Simulation summary

At the RPBE + harmonic transition-state theory on rescaled rev-vdW-DF2 geometries and vibrations level, inward H transport at the spin-polarized, ferromagnetic Ni(111) surface (inward hop of the weakest-bound H (10.5 nm⁻², 5/cell) from the most stable site at depth ≤2.15 Å to the most stable site at depth 2.15–4.3 Å, other adatoms remaining on the surface, no tunneling) (remark: not checked against measurements) shows a decimal logarithm of the rate constant k in reciprocal seconds at 200 °C of 7.2, a decimal logarithm of the rate constant k in reciprocal seconds at 300 °C of 8.2 and a decimal logarithm of the rate constant k in reciprocal seconds at 400 °C of 8.9.